Relaxed structures from a DFT study of Bi on Ag's site at the 1/2⟨110⟩ edge dislocation in Ag (Fm-3m)

They can include metastable forms and reference structures, such as a clean host or a free molecule. Learned potentials proposed many of the starting structures, and made any amorphous part.

The defect in the dipole's cell (Ag743Bi), relaxed in PBEsol with the first 502 atoms held:
744
Lattice="44.7243 0 0 0.0742 28.0606 2.4825 0 0 9.93" pbc="T T T"
Ag 17.828 1.309 0.727
Ag 14.84 1.382 0.706
Ag 21.371 8.113 0.733
Ag 26.768 0.944 0.816
Ag 29.738 0.881 0.825
Ag 32.713 0.858 0.827
Ag 35.686 0.871 0.828
Ag 38.652 0.923 0.821
Ag 41.619 1.02 0.801
Ag 23.794 1.052 0.793
Ag 20.813 1.187 0.76
Ag 2.205 8.219 0.763
Ag 18.615 8.267 0.823
Ag 4.942 8.344 0.886
Ag 15.89 8.344 0.969
Ag 7.666 8.354 1.034
Ag 10.408 8.318 1.119
Ag 13.159 8.323 1.093
Ag 7.291 3.689 1.427
Ag 10.323 3.689 1.405
Ag 13.361 3.683 1.412
Ag 16.388 3.652 1.448
Ag 22.384 3.413 1.539
Ag 1.283 3.509 1.516
Ag 19.396 3.549 1.497
Ag 4.277 3.631 1.471
Ag 28.517 10.221 1.529
Ag 31.339 10.193 1.513
Ag 34.165 10.188 1.512
Ag 36.99 10.206 1.524
Ag 39.812 10.262 1.542
Ag 28.304 3.215 1.581
Ag 31.247 3.175 1.585
Ag 34.188 3.17 1.587
Ag 37.128 3.201 1.586
Ag 25.353 3.294 1.567
Ag 40.073 3.27 1.574
Ag 43.03 3.377 1.551
Ag 25.702 10.288 1.553
Ag 22.903 10.407 1.585
Ag 42.62 10.367 1.566
Ag 20.121 10.562 1.635
Ag 39.712 17.345 1.584
Ag 25.831 17.373 1.585
Ag 17.342 10.686 1.708
Ag 23.053 17.515 1.652
Ag 20.268 17.665 1.696
Ag 17.464 17.769 1.726
Ag 14.562 10.723 1.789
Ag 8.808 5.973 2.09
Ag 11.844 5.965 2.076
Ag 14.892 5.957 2.115
Ag 32.773 19.72 2.148
Ag 17.975 5.896 2.209
Ag 5.738 5.956 2.161
Ag 30.025 19.703 2.204
Ag 35.52 19.691 2.205
Ag 41.464 5.625 2.344
Ag 23.972 5.651 2.331
Ag 44.409 5.737 2.311
Ag 21.005 5.773 2.288
Ag 2.676 5.865 2.253
Ag 32.761 12.556 2.338
Ag 27.299 19.698 2.344
Ag 38.246 19.675 2.345
Ag 29.819 5.511 2.363
Ag 32.726 5.492 2.366
Ag 35.631 5.503 2.367
Ag 38.542 5.545 2.361
Ag 26.904 5.562 2.354
Ag 27.154 12.611 2.386
Ag 29.958 12.569 2.353
Ag 35.565 12.558 2.35
Ag 38.371 12.588 2.378
Ag 24.356 12.707 2.422
Ag 41.173 12.672 2.41
Ag 21.567 12.853 2.458
Ag 18.78 12.996 2.5
Ag 24.57 19.807 2.48
Ag 40.269 26.726 2.541
Ag 25.29 26.754 2.535
Ag 22.306 26.885 2.501
Ag 19.326 27.015 2.471
Ag 16.354 27.112 2.452
Ag 15.985 13.076 2.55
Ag 21.801 19.961 2.551
Ag 18.983 20.08 2.573
Ag 31.277 26.631 2.572
Ag 34.289 26.625 2.573
Ag 37.287 26.649 2.564
Ag 28.276 26.666 2.561
Ag 19.32 1.252 3.226
Ag 13.339 1.399 3.183
Ag 16.335 1.353 3.197
Ag 31.307 7.837 3.17
Ag 34.17 7.833 3.171
Ag 25.595 7.933 3.179
Ag 28.447 7.867 3.174
Ag 37.033 7.854 3.174
Ag 39.893 7.911 3.177
Ag 22.768 8.042 3.195
Ag 42.737 8.008 3.181
Ag 0.821 8.142 3.21
Ag 28.582 14.949 3.192
Ag 31.373 14.935 3.154
Ag 34.161 14.929 3.153
Ag 36.953 14.933 3.188
Ag 25.787 15.014 3.243
Ag 39.749 14.986 3.238
Ag 28.253 0.907 3.305
Ag 31.225 0.865 3.309
Ag 34.2 0.86 3.31
Ag 37.169 0.891 3.308
Ag 25.282 0.993 3.289
Ag 40.134 0.966 3.295
Ag 22.304 1.118 3.26
Ag 43.105 1.082 3.269
Ag 19.987 8.192 3.252
Ag 3.578 8.291 3.299
Ag 22.998 15.146 3.287
Ag 20.211 15.298 3.324
Ag 17.251 8.322 3.375
Ag 6.304 8.363 3.445
Ag 17.415 15.407 3.36
Ag 20.63 22.358 3.43
Ag 17.692 22.455 3.404
Ag 14.527 8.338 3.522
Ag 23.609 22.231 3.481
Ag 9.034 8.334 3.572
Ag 11.785 8.315 3.603
Ag 26.657 22.117 3.568
Ag 38.895 22.092 3.571
Ag 29.737 22.073 3.653
Ag 32.779 22.068 3.678
Ag 35.819 22.06 3.653
Ag 5.781 3.67 3.93
Ag 8.806 3.692 3.894
Ag 11.843 3.686 3.887
Ag 14.876 3.675 3.91
Ag 32.771 17.316 3.92
Ag 35.542 17.3 3.949
Ag 23.871 3.349 4.037
Ag 41.549 3.32 4.047
Ag 44.516 3.442 4.017
Ag 20.892 3.481 4.002
Ag 2.778 3.575 3.977
Ag 17.894 3.609 3.955
Ag 27.108 10.249 4.022
Ag 29.928 10.204 4.002
Ag 32.752 10.188 3.993
Ag 35.578 10.193 3.999
Ag 38.402 10.228 4.015
Ag 24.3 10.341 4.05
Ag 41.218 10.309 4.035
Ag 27.222 17.332 4.026
Ag 30.001 17.311 3.951
Ag 38.321 17.31 4.025
Ag 26.83 3.249 4.058
Ag 29.776 3.19 4.066
Ag 32.718 3.168 4.068
Ag 35.658 3.181 4.069
Ag 38.599 3.23 4.064
Ag 44.016 10.436 4.065
Ag 21.511 10.482 4.09
Ag 24.442 17.438 4.104
Ag 18.733 10.634 4.151
Ag 15.952 10.715 4.233
Ag 21.663 17.594 4.159
Ag 18.868 17.723 4.195
Ag 22.225 24.591 4.223
Ag 19.252 24.716 4.192
Ag 13.175 10.72 4.3
Ag 31.262 24.349 4.346
Ag 34.299 24.343 4.347
Ag 28.23 24.369 4.316
Ag 37.328 24.352 4.319
Ag 25.218 24.456 4.268
Ag 16.433 5.937 4.64
Ag 7.278 5.972 4.6
Ag 10.327 5.968 4.559
Ag 13.363 5.963 4.571
Ag 31.397 19.716 4.645
Ag 34.149 19.71 4.645
Ag 19.499 5.839 4.736
Ag 4.199 5.92 4.693
Ag 28.363 5.532 4.842
Ag 31.273 5.498 4.847
Ag 34.178 5.494 4.849
Ag 37.086 5.52 4.848
Ag 25.441 5.602 4.827
Ag 40.001 5.581 4.837
Ag 22.495 5.708 4.795
Ag 42.932 5.678 4.812
Ag 1.173 5.801 4.769
Ag 31.359 12.56 4.825
Ag 34.163 12.555 4.823
Ag 36.968 12.568 4.845
Ag 28.661 19.69 4.751
Ag 36.885 19.673 4.752
Ag 28.556 12.584 4.85
Ag 39.773 12.623 4.877
Ag 25.754 12.651 4.886
Ag 22.96 12.776 4.922
Ag 25.937 19.738 4.901
Ag 17.839 27.069 4.942
Ag 20.174 12.93 4.96
Ag 17.383 13.045 5.007
Ag 23.192 19.886 5.006
Ag 20.397 20.026 5.048
Ag 26.782 26.703 5.033
Ag 38.779 26.68 5.037
Ag 23.798 26.817 5.001
Ag 20.815 26.952 4.968
Ag 29.774 26.643 5.051
Ag 32.783 26.625 5.056
Ag 35.791 26.632 5.053
Ag 32.767 14.932 5.63
Ag 35.556 14.927 5.65
Ag 20.813 1.187 5.725
Ag 17.828 1.309 5.692
Ag 14.84 1.382 5.671
Ag 29.877 7.848 5.654
Ag 32.739 7.832 5.652
Ag 35.602 7.84 5.655
Ag 27.019 7.895 5.659
Ag 38.464 7.878 5.658
Ag 24.177 7.982 5.667
Ag 41.318 7.954 5.66
Ag 21.371 8.113 5.698
Ag 44.147 8.07 5.673
Ag 2.206 8.219 5.728
Ag 29.979 14.938 5.652
Ag 38.352 14.95 5.695
Ag 27.184 14.973 5.7
Ag 24.391 15.073 5.749
Ag 26.768 0.944 5.781
Ag 29.738 0.881 5.79
Ag 32.713 0.858 5.792
Ag 35.686 0.87 5.793
Ag 38.651 0.923 5.786
Ag 41.619 1.02 5.766
Ag 23.794 1.052 5.758
Ag 18.615 8.267 5.788
Ag 21.605 15.224 5.789
Ag 18.814 15.36 5.824
Ag 4.942 8.344 5.851
Ag 15.89 8.344 5.934
Ag 22.113 22.297 5.934
Ag 19.157 22.411 5.897
Ag 7.666 8.354 5.999
Ag 25.123 22.168 6.002
Ag 10.408 8.318 6.084
Ag 13.159 8.323 6.058
Ag 28.201 22.086 6.099
Ag 37.353 22.067 6.1
Ag 31.261 22.07 6.155
Ag 34.295 22.064 6.155
Ag 4.277 3.631 6.436
Ag 7.291 3.689 6.392
Ag 10.324 3.689 6.37
Ag 13.361 3.683 6.378
Ag 16.388 3.652 6.413
Ag 31.386 17.315 6.411
Ag 34.156 17.31 6.41
Ag 28.304 3.215 6.546
Ag 25.353 3.294 6.532
Ag 40.073 3.27 6.54
Ag 22.384 3.413 6.504
Ag 43.03 3.377 6.516
Ag 1.283 3.509 6.481
Ag 19.396 3.549 6.462
Ag 28.517 10.221 6.494
Ag 31.34 10.193 6.478
Ag 34.165 10.188 6.477
Ag 36.99 10.206 6.489
Ag 25.702 10.289 6.518
Ag 39.812 10.262 6.507
Ag 42.62 10.367 6.531
Ag 28.612 17.314 6.467
Ag 36.931 17.296 6.466
Ag 39.712 17.345 6.549
Ag 25.831 17.373 6.55
Ag 31.247 3.175 6.55
Ag 34.188 3.17 6.552
Ag 37.128 3.201 6.55
Ag 22.903 10.407 6.55
Ag 20.121 10.562 6.6
Ag 23.053 17.515 6.617
Ag 17.343 10.687 6.673
Ag 20.268 17.665 6.661
Ag 17.464 17.769 6.691
Ag 23.719 24.522 6.727
Ag 20.736 24.657 6.689
Ag 17.773 24.765 6.664
Ag 14.563 10.723 6.754
Ag 32.781 24.347 6.833
Ag 35.816 24.342 6.819
Ag 26.722 24.403 6.775
Ag 29.744 24.354 6.817
Ag 38.835 24.379 6.779
Ag 11.843 5.965 7.041
Ag 5.738 5.956 7.126
Ag 8.807 5.973 7.055
Ag 14.893 5.957 7.08
Ag 32.773 19.72 7.113
Ag 2.676 5.865 7.218
Ag 17.974 5.896 7.174
Ag 30.026 19.703 7.169
Ag 35.52 19.691 7.17
Ag 29.819 5.511 7.328
Ag 32.726 5.492 7.331
Ag 35.631 5.503 7.332
Ag 38.542 5.546 7.326
Ag 26.904 5.562 7.319
Ag 41.464 5.625 7.309
Ag 23.972 5.651 7.296
Ag 44.409 5.737 7.276
Ag 21.005 5.773 7.252
Ag 29.958 12.569 7.318
Ag 32.761 12.556 7.303
Ag 35.565 12.558 7.314
Ag 38.371 12.589 7.343
Ag 27.299 19.698 7.309
Ag 38.246 19.675 7.31
Ag 27.154 12.611 7.351
Ag 24.356 12.707 7.386
Ag 41.173 12.673 7.375
Ag 21.567 12.853 7.423
Ag 24.57 19.807 7.445
Ag 19.326 27.015 7.436
Ag 16.354 27.112 7.416
Ag 18.78 12.996 7.465
Ag 15.985 13.076 7.515
Ag 21.801 19.961 7.516
Ag 18.983 20.08 7.538
Ag 31.277 26.631 7.537
Ag 34.289 26.625 7.538
Ag 37.287 26.649 7.529
Ag 28.276 26.666 7.526
Ag 40.269 26.726 7.506
Ag 25.29 26.754 7.5
Ag 22.306 26.885 7.466
Ag 13.339 1.398 8.148
Ag 31.307 7.837 8.135
Ag 34.17 7.833 8.136
Ag 25.595 7.933 8.144
Ag 28.447 7.867 8.139
Ag 37.033 7.854 8.139
Ag 39.893 7.911 8.141
Ag 42.737 8.008 8.146
Ag 31.374 14.934 8.119
Ag 34.161 14.929 8.118
Ag 22.304 1.118 8.225
Ag 43.105 1.082 8.234
Ag 19.32 1.252 8.191
Ag 16.335 1.353 8.162
Ag 22.768 8.043 8.16
Ag 0.821 8.142 8.175
Ag 19.987 8.192 8.217
Ag 28.582 14.949 8.157
Ag 36.954 14.932 8.153
Ag 25.787 15.014 8.208
Ag 39.749 14.986 8.203
Ag 28.253 0.907 8.27
Ag 31.225 0.865 8.274
Ag 34.2 0.86 8.275
Ag 37.169 0.891 8.273
Ag 25.282 0.993 8.254
Ag 40.134 0.966 8.26
Ag 3.578 8.291 8.264
Ag 17.251 8.322 8.34
Ag 22.998 15.146 8.252
Ag 20.211 15.298 8.289
Ag 17.414 15.407 8.325
Ag 6.304 8.363 8.41
Ag 23.609 22.231 8.445
Ag 20.63 22.358 8.395
Ag 17.692 22.455 8.369
Ag 9.034 8.333 8.537
Ag 14.527 8.338 8.487
Ag 26.657 22.117 8.533
Ag 38.895 22.092 8.536
Ag 11.785 8.315 8.568
Ag 29.736 22.073 8.618
Ag 32.778 22.068 8.644
Ag 35.819 22.06 8.618
Ag 2.778 3.575 8.942
Ag 17.894 3.609 8.92
Ag 5.782 3.67 8.895
Ag 8.805 3.692 8.86
Ag 11.843 3.686 8.852
Ag 14.877 3.675 8.874
Ag 30 17.311 8.915
Ag 32.771 17.316 8.884
Ag 35.542 17.3 8.913
Ag 26.83 3.249 9.023
Ag 29.776 3.19 9.031
Ag 32.718 3.168 9.033
Ag 35.658 3.181 9.034
Ag 38.599 3.23 9.029
Ag 23.871 3.349 9.002
Ag 41.55 3.319 9.012
Ag 44.516 3.442 8.982
Ag 20.893 3.481 8.967
Ag 27.108 10.249 8.987
Ag 29.928 10.204 8.967
Ag 32.752 10.188 8.958
Ag 35.578 10.193 8.964
Ag 38.402 10.228 8.98
Ag 24.3 10.341 9.015
Ag 41.218 10.309 9
Ag 44.016 10.436 9.03
Ag 27.222 17.332 8.99
Ag 38.321 17.309 8.989
Ag 21.51 10.483 9.055
Ag 18.732 10.634 9.116
Ag 24.442 17.438 9.068
Ag 21.663 17.594 9.123
Ag 15.952 10.715 9.198
Ag 18.868 17.723 9.159
Ag 25.218 24.456 9.233
Ag 22.225 24.591 9.188
Ag 19.252 24.716 9.157
Ag 13.175 10.721 9.265
Ag 31.262 24.349 9.311
Ag 34.3 24.343 9.312
Ag 28.231 24.369 9.281
Ag 37.328 24.352 9.284
Ag 10.328 5.968 9.524
Ag 13.363 5.963 9.535
Ag 16.434 5.937 9.606
Ag 7.278 5.973 9.566
Ag 31.397 19.716 9.609
Ag 34.149 19.71 9.609
Ag 1.173 5.801 9.734
Ag 19.5 5.839 9.701
Ag 4.199 5.92 9.658
Ag 28.661 19.69 9.715
Ag 36.885 19.673 9.716
Ag 28.363 5.532 9.807
Ag 31.273 5.498 9.812
Ag 34.178 5.494 9.814
Ag 37.086 5.52 9.813
Ag 25.441 5.602 9.792
Ag 40.001 5.581 9.802
Ag 22.495 5.708 9.76
Ag 42.932 5.678 9.777
Ag 28.556 12.584 9.816
Ag 31.36 12.56 9.79
Ag 34.163 12.555 9.788
Ag 36.968 12.568 9.81
Ag 39.773 12.623 9.842
Ag 25.754 12.651 9.851
Ag 22.961 12.776 9.887
Ag 20.174 12.93 9.925
Ag 25.937 19.739 9.865
Ag 20.815 26.952 9.932
Ag 17.839 27.069 9.906
Ag 17.383 13.045 9.972
Ag 23.192 19.886 9.97
Ag 20.397 20.026 10.012
Ag 29.774 26.643 10.015
Ag 32.783 26.625 10.02
Ag 35.791 26.632 10.017
Ag 26.782 26.703 9.997
Ag 38.779 26.68 10.001
Ag 23.798 26.817 9.965
Ag 29.877 7.848 10.619
Ag 32.739 7.832 10.617
Ag 35.602 7.84 10.62
Ag 27.019 7.895 10.624
Ag 38.464 7.878 10.623
Ag 24.177 7.982 10.632
Ag 41.318 7.954 10.625
Ag 44.147 8.07 10.638
Ag 29.979 14.938 10.616
Ag 32.767 14.932 10.595
Ag 35.557 14.928 10.613
Ag 38.352 14.95 10.66
Ag 27.184 14.973 10.664
Ag 24.391 15.073 10.713
Ag 21.605 15.224 10.753
Ag 18.814 15.36 10.788
Ag 22.113 22.297 10.898
Ag 19.158 22.411 10.861
Ag 25.123 22.168 10.966
Ag 28.2 22.085 11.064
Ag 31.261 22.07 11.119
Ag 34.295 22.064 11.119
Ag 37.354 22.067 11.065
Ag 28.612 17.314 11.432
Ag 31.387 17.315 11.375
Ag 34.156 17.31 11.374
Ag 36.93 17.296 11.43
Ag 17.773 24.765 11.628
Ag 26.722 24.403 11.739
Ag 38.835 24.379 11.743
Ag 23.719 24.522 11.691
Ag 20.736 24.657 11.653
Ag 32.781 24.346 11.797
Ag 35.816 24.342 11.783
Ag 29.744 24.354 11.781
Ag 2.849 1.282 0.737
Ag 5.83 1.376 0.708
Ag 8.824 1.411 0.697
Ag 11.837 1.412 0.699
Ag 44.59 1.153 0.772
Ag 0.684 10.513 1.606
Ag 42.486 17.478 1.649
Ag 3.461 10.654 1.672
Ag 0.543 17.63 1.694
Ag 3.346 17.741 1.732
Ag 14.651 17.822 1.745
Ag 6.243 10.724 1.756
Ag 9.021 10.724 1.822
Ag 11.79 10.718 1.833
Ag 6.175 17.744 1.799
Ag 9.006 17.836 1.768
Ag 11.831 17.843 1.759
Ag 43.964 12.809 2.443
Ag 4.468 27.102 2.444
Ag 7.438 27.167 2.434
Ag 10.418 27.188 2.445
Ag 13.388 27.167 2.446
Ag 2.027 12.959 2.486
Ag 4.818 13.054 2.538
Ag 40.969 19.775 2.483
Ag 43.244 26.852 2.509
Ag 1.491 26.992 2.479
Ag 7.614 13.091 2.587
Ag 10.404 13.102 2.609
Ag 13.193 13.098 2.594
Ag 43.728 19.927 2.558
Ag 1.808 20.056 2.582
Ag 4.64 20.139 2.646
Ag 7.598 20.187 2.648
Ag 10.446 20.206 2.59
Ag 13.294 20.193 2.586
Ag 16.143 20.155 2.58
Ag 1.361 1.215 3.236
Ag 4.34 1.333 3.201
Ag 7.324 1.397 3.181
Ag 10.327 1.41 3.178
Ag 42.538 15.106 3.279
Ag 0.6 15.259 3.316
Ag 3.396 15.381 3.359
Ag 6.199 15.429 3.411
Ag 9.004 15.473 3.419
Ag 11.81 15.475 3.413
Ag 14.614 15.457 3.392
Ag 0.174 22.33 3.439
Ag 3.106 22.442 3.405
Ag 6.054 22.511 3.371
Ag 11.888 22.547 3.394
Ag 14.785 22.517 3.396
Ag 8.989 22.551 3.387
Ag 41.93 22.199 3.488
Ag 2.073 10.589 4.117
Ag 41.098 17.403 4.101
Ag 7.477 24.851 4.146
Ag 4.852 10.704 4.195
Ag 43.874 17.555 4.155
Ag 1.94 17.693 4.193
Ag 4.755 17.778 4.242
Ag 10.42 17.843 4.244
Ag 13.242 17.834 4.234
Ag 16.06 17.799 4.218
Ag 43.317 24.56 4.233
Ag 1.562 24.691 4.198
Ag 4.525 24.79 4.153
Ag 16.303 24.806 4.177
Ag 10.426 24.874 4.17
Ag 13.364 24.859 4.174
Ag 7.633 10.733 4.277
Ag 10.405 10.72 4.317
Ag 7.59 17.824 4.26
Ag 40.332 24.428 4.274
Ag 42.569 12.734 4.908
Ag 0.631 12.883 4.944
Ag 39.604 19.71 4.902
Ag 2.988 27.042 4.94
Ag 5.954 27.134 4.914
Ag 14.873 27.145 4.931
Ag 8.921 27.172 4.918
Ag 11.901 27.178 4.929
Ag 3.42 13.018 4.992
Ag 6.216 13.083 5.049
Ag 42.342 19.85 5.011
Ag 41.755 26.786 5.009
Ag 44.733 26.919 4.976
Ag 9.01 13.102 5.084
Ag 11.8 13.098 5.088
Ag 14.59 13.089 5.057
Ag 0.403 19.994 5.053
Ag 3.227 20.1 5.064
Ag 17.566 20.122 5.059
Ag 6.119 20.167 5.063
Ag 9.018 20.198 5.066
Ag 11.868 20.2 5.068
Ag 14.719 20.177 5.064
Ag 44.594 1.148 5.735
Ag 2.849 1.282 5.699
Ag 5.831 1.377 5.67
Ag 8.824 1.412 5.66
Ag 11.834 1.407 5.662
Ag 41.143 15.037 5.741
Ag 43.927 15.179 5.779
Ag 1.991 15.323 5.815
Ag 4.588 22.478 5.848
Ag 7.517 22.531 5.84
Ag 4.793 15.417 5.865
Ag 16.017 15.437 5.858
Ag 7.604 15.461 5.897
Ag 10.413 15.471 5.898
Ag 13.216 15.465 5.887
Ag 43.426 22.263 5.942
Ag 1.653 22.384 5.899
Ag 10.429 22.546 5.87
Ag 13.331 22.533 5.877
Ag 16.237 22.489 5.881
Ag 40.422 22.137 6.007
Ag 0.683 10.51 6.57
Ag 3.461 10.655 6.635
Ag 42.483 17.476 6.613
Ag 6.002 24.84 6.62
Ag 8.943 24.863 6.637
Ag 6.243 10.724 6.719
Ag 0.536 17.625 6.656
Ag 3.336 17.734 6.691
Ag 6.171 17.805 6.725
Ag 9.014 17.829 6.727
Ag 11.838 17.837 6.721
Ag 14.654 17.82 6.709
Ag 41.829 24.489 6.734
Ag 0.086 24.624 6.695
Ag 3.055 24.742 6.655
Ag 14.83 24.835 6.657
Ag 11.889 24.866 6.653
Ag 9.021 10.723 6.785
Ag 11.792 10.714 6.798
Ag 43.962 12.806 7.408
Ag 2.022 12.952 7.447
Ag 40.969 19.774 7.448
Ag 1.503 26.981 7.438
Ag 4.471 27.098 7.409
Ag 7.438 27.164 7.398
Ag 10.407 27.177 7.404
Ag 13.386 27.164 7.411
Ag 4.817 13.05 7.501
Ag 43.729 19.924 7.519
Ag 1.811 20.049 7.538
Ag 4.646 20.139 7.483
Ag 7.597 20.186 7.482
Ag 10.443 20.198 7.545
Ag 13.293 20.19 7.547
Ag 16.142 20.154 7.544
Ag 43.247 26.849 7.474
Ag 7.616 13.087 7.55
Ag 10.409 13.093 7.571
Ag 13.195 13.095 7.559
Ag 7.325 1.402 8.147
Ag 10.33 1.414 8.144
Ag 1.357 1.219 8.202
Ag 4.338 1.338 8.167
Ag 42.535 15.104 8.244
Ag 0.593 15.255 8.28
Ag 3.382 15.359 8.317
Ag 8.972 22.543 8.34
Ag 6.05 22.571 8.291
Ag 6.199 15.422 8.359
Ag 9.017 15.448 8.377
Ag 11.816 15.469 8.377
Ag 14.616 15.455 8.357
Ag 0.184 22.325 8.399
Ag 3.124 22.437 8.357
Ag 11.878 22.541 8.355
Ag 14.782 22.515 8.36
Ag 41.933 22.198 8.451
Ag 2.072 10.587 9.082
Ag 41.096 17.402 9.066
Ag 43.868 17.553 9.12
Ag 4.522 24.807 9.127
Ag 16.3 24.806 9.141
Ag 7.478 24.87 9.118
Ag 10.416 24.87 9.128
Ag 13.357 24.854 9.136
Ag 4.851 10.699 9.159
Ag 7.634 10.727 9.241
Ag 1.929 17.685 9.156
Ag 4.726 17.711 9.173
Ag 7.621 17.758 9.195
Ag 10.432 17.834 9.207
Ag 13.247 17.831 9.199
Ag 16.061 17.799 9.183
Ag 40.335 24.427 9.239
Ag 43.324 24.556 9.195
Ag 1.571 24.687 9.156
Ag 10.407 10.717 9.282
Ag 42.57 12.735 9.874
Ag 0.632 12.885 9.91
Ag 39.603 19.71 9.867
Ag 44.737 26.917 9.939
Ag 2.983 27.051 9.905
Ag 5.953 27.145 9.883
Ag 14.87 27.143 9.894
Ag 8.925 27.183 9.884
Ag 11.898 27.175 9.891
Ag 3.419 13.009 9.958
Ag 6.216 13.07 10.011
Ag 14.588 13.091 10.023
Ag 42.338 19.85 9.975
Ag 0.388 19.992 10.018
Ag 3.175 20.102 10.029
Ag 17.567 20.122 10.024
Bi 6.122 20.177 10.033
Ag 9.073 20.198 10.031
Ag 11.882 20.2 10.032
Ag 14.722 20.177 10.029
Ag 41.758 26.784 9.972
Ag 9.012 13.092 10.05
Ag 11.799 13.1 10.053
Ag 41.145 15.038 10.707
Ag 43.931 15.183 10.746
Ag 1.996 15.325 10.784
Ag 4.794 15.399 10.828
Ag 16.014 15.438 10.825
Ag 13.336 22.535 10.841
Ag 16.239 22.49 10.846
Ag 7.563 22.601 10.846
Ag 10.444 22.554 10.837
Ag 7.605 15.441 10.859
Ag 10.408 15.474 10.866
Ag 13.211 15.469 10.853
Ag 43.422 22.264 10.906
Ag 1.637 22.391 10.866
Ag 4.533 22.54 10.857
Ag 40.422 22.137 10.971
Ag 3.026 24.767 11.632
Ag 6 24.844 11.602
Ag 14.832 24.836 11.62
Ag 8.968 24.891 11.615
Ag 11.897 24.871 11.619
Ag 41.828 24.49 11.699
Ag 0.077 24.628 11.661
